First-principles data

InPd3, (100) film, ~8 Å thick ({110} of the parent tetragonal lattice), outermost In replaced by Ta by PBEsol -> WF 4.78 eV
rhombohedral Sc2CO in R-3m, neutral vacant carbon site, 28-atom simulation cell by r2SCAN -> average nearest-neighbor outward relaxation at the defect site 0.096 angstrom, maximum atomic displacement in the host lattice 0.097 angstrom
Li4AlGa3C4 in P-43m by PET-OMAD-S (machine-learned potential) -> polycrystalline transverse sound velocity 5.270 km/s, elastic Debye temperature θD 800.4 K
trigonal MoTiN in P3m1 by PET-OMat-S (machine-learned potential) (remark: without LO-TO splitting) -> highest Γ-point phonon frequency 577 cm^-1
orthorhombic GaIn2Sb3(0 1 0) surface in Imm2, film thickness 6.8 Å by PBE (remark: doubtful: the gap is so narrow that the bands may be crossed or inverted) -> computed band gap Eg 0.04 eV
orthorhombic AlNi2As(1 0 0) surface in Pmn21, film thickness 7.0 Å by PBEsol -> mean density of states in a window of roughly ±0.2 eV centred on EF 0.521 states/eV per atom
orthorhombic CdB4Sn in Pmmm, neutral tin antisite on the cadmium site, 24-atom cell, μi = μi(pure element) by r²SCAN+D3(BJ) (remark: doubtful: it includes the strain energy of another functional's geometry) -> defect formation enthalpy ΔHf 0.45 eV
hexagonal MoTaCN in P-6m2 by r2SCAN -> formation energy per atom -0.42 eV/atom